Simulation summary

PBEsol + Boltzmann transport with a constant mean free path gives Ti$_2$ReB$_2$ in P4/mbm (r2SCAN-optimized geometry) (remark: not checked against measurements) a transverse Lorentz-force magnetoresistance Δρ/ρ (mean over three axes, B × MFP = 100 T nm) of 1.4 %, a transverse Lorentz-force magnetoresistance Δρ/ρ (mean over three axes, B × MFP = 1000 T nm) of 39 %, a longitudinal Lorentz-force magnetoresistance Δρ/ρ$_0$ (three-axis mean, B × mean free path = 100 T nm) of 0.65 % and a longitudinal Lorentz-force magnetoresistance Δρ/ρ$_0$ (three-axis mean, B × mean free path = 1000 T nm) of 7.2 %. r²SCAN + Boltzmann transport with a constant mean free path predicts that Pd4S in P-421c (r2SCAN structure) (remark: not checked against measurements) has a transverse Lorentz-force magnetoresistance Δρ/ρ (mean over three axes, B × MFP = 100 T nm) of 1.3 %, a transverse Lorentz-force magnetoresistance Δρ/ρ (mean over three axes, B × MFP = 1000 T nm) of 39 %, a longitudinal Lorentz-force magnetoresistance Δρ/ρ$_0$ (three-axis mean, B × mean free path = 100 T nm) of 0.62 % and a longitudinal Lorentz-force magnetoresistance Δρ/ρ$_0$ (three-axis mean, B × mean free path = 1000 T nm) of 13 %.